First-principles data

At the HISS level, the (0001) surface of VPd3 in P63/mmc (8.8 Å film) shows a theoretical band-gap energy of 0.0 eV. According to DFT-r2SCAN, a v(S)× center in Cr1 Ni3 S4 in P-43m (simulation box of 32 atoms) has a density of electronic states g(E) within roughly 0.4 eV on either side of the Fermi level of 0.592 states/eV per atom, a spin polarisation in the vicinity of the Fermi level of -26.43 %, a net μ_spin per cell of 6.628 μB and a largest atomic spin magnetic moment of 2.213 μB. According to DFT-PBEsol, Cu1 Hf2 Si4 (001) in Cmcm (film 7.3 angstroms in thickness) has an avg. NN distance rNN of 2.470 Å, a geometric slab thickness excluding atomic radii of 5.712 Å and a min. internuclear distance of 2.261 Å. According to DFT-PBEsol, Zr substituting for Ti (site 5 of 5) in HfTi5C2N4 in Pmm2 (1 in 20) has a substitutional energy of 0.1 eV. According to AM05, Cd1 Mg2 S3 Se1 Zn1 in P4/mmm has an average volume per atom of 19 Å^3/atom. At the DFT-PBEsol level, Ag2 Sr1 Te2 in I4/mmm shows a conduction-band effective mass of 0.20 m_0. At the DFT-r2SCAN level, a Ni(Zn) center in Mg5 Zn3 in P63/mcm (substituted fraction x = 1/12) shows a density of electronic states g(E) within roughly 0.4 eV on either side of the Fermi level of 0.314 states/eV per atom. At the r2SCAN+rVV10 level, the (110) surface of Sr2Mn2SnO8 in C2/m (15.5 Å film) shows a magnetic moment per atom of 0.5 μB per atom. According to DFT-PBEsol, Al2 B1 Ga1 N4 in I-4 has an orientationally averaged effective hole mass (harmonic average) of 0.615 m_0, a G_VRH of 143.7 GPa, an E_Hill of 356.7 GPa, a C11 of 356.6 GPa and a C12 of 161.3 GPa. According to r2SCAN+SOC, Se substituting for S in a sheet of NbS2 (1 in 24) has a density of electronic states g(E) within roughly 0.4 eV on either side of the Fermi level of 0.277 states/eV per atom. According to HSE06+BSE, Hf1 Mg1 O5 Ti1 in Cmc21 has a lowest direct exciton binding energy of 1.059 eV, an optical gap (lowest bright exciton) of 3.968 eV and a refractive index n at 589 nm with electron-hole interaction of 2.113. According to optB88-vdW, Al16 Rh7 Ti6 in Fm-3m has a density of electronic states g(E) within roughly 0.4 eV on either side of the Fermi level of 0.556 states/eV per atom. At the DFT-r2SCAN level, a N(Se) center (3-fold site) in Chevrel-phase Mo3Se4 (substituted fraction x = 1/16) shows an a-axis lattice constant of 9.905 Å, a lattice parameter c of 11.16 Å, an average distance from the impurity site to the 3 nearest atoms of 1.935 Å and a relative change in mean atomic volume of 1.018 %. At the HSEsol level, a (100) film of Fe3Ir8 (about 8 Å thick ({510} on the underlying cubic axes), with Rh for the outermost Ir) (remark: doubtful) shows an electron work function of 4.9 eV. According to DFT-PBEsol, a neutral Y vacancy (4-fold site) in Y5InGa2 in I4/mcm (32-atom cell) (remark: doubtful: it relaxed to a cell whose proportions differ from the given one's by over 8%) has a density of electronic states g(E) within roughly 0.4 eV on either side of the Fermi level of 1.005 states/eV per atom. At the HSE03 level, Ca1 La2 Zn3 in P4/mmm shows an average volume per atom of 27 Å^3/atom.